DFT results

initially bare monoclinic HfO2(-111), then modified (added HCl: 3.1 per nm²), recoil ejection of HfCl from the surface, kick along the outward normal to the group HfCl as a whole, which has 5 Hf-O bonds to the surface and whose Hf lies 2.47 Å below the highest atom, 1.31 nm² cell at 0 K, one trajectory after a recoil of 25.35 eV
functional: r2SCAN molecular dynamics
potential energy change ΔV at 11.8 fs along the trajectory: 1.57 eV
potential energy change ΔV at 22.3 fs along the trajectory: 3.44 eV
potential energy change ΔV at 34.3 fs along the trajectory: 5.59 eV
potential energy change ΔV at 47.8 fs along the trajectory: 8.52 eV
potential energy change ΔV at 62.8 fs along the trajectory: 9.94 eV
potential energy change ΔV at 80.8 fs along the trajectory: 12.39 eV